Calculated properties

Crystal & Space group & System & Theory & Remark & Result \\
\hline
tetragonal Y2FeAl4Ge2 & I4/mmm, No. 139 & neutral Ge(Al), 36 atoms/cell & GGA-PBEsol & - & DOS near E_F (about ±0.4 eV) 0.375 states/eV per atom \\
orthorhombic CsUTiTe5 & Pmma, No. 51 & - & DFT-LDA & - & DOS near E_F (about ±0.4 eV) 1.058 states/eV per atom; spin polarisation near the Fermi level 59.27 %; max. atomic spin moment m_s 1.590 Bohr magnetons \\
tetragonal BeCdSe2 & P-4m2, No. 115 & neutral V(Cd), 32 atoms/cell & rev-vdW-DF2 & doubtful: the moment doesn't fit the electron count, so bands are partly filled on this k-mesh & net μ_spin per cell 1.554 Bohr magnetons; max. atomic spin moment m_s 0.185 Bohr magnetons \\
CdHg2S3 & Cc & (010) surface, 6.2 Å film & GGA-PBEsol & - & E_surf 0.4 J/m² \\